crystal, case, method, remark, result
"hydroxylated monoclinic ZrO2(001), with 7.5 bridging OH per nm²", "reaction O-H* + ZrCp(NMe2)3 → O-Zr(C5H5)(NMe2)2* + HNMe2 (first ligand exchange), 1.07 nm² cell", RPBE//r2SCAN+rVV10, not checked against measurements; includes a rearrangement after desorption, ΔE_des of the gaseous product -1.41 eV
reaction O2* → 2 O* on Ru(0001) precovered with 2.0 tmm per nm², "1.02 nm² cell, tmm: trimethylenemethane", RPBE//rev-vdW-DF2, "any barrier to entering the layer is left out; no saddle, as the path falls straight to the products; the top lies below the separated reactants or products", "barrier along the proposed path, relative to the gas-phase reactant -1.57 eV"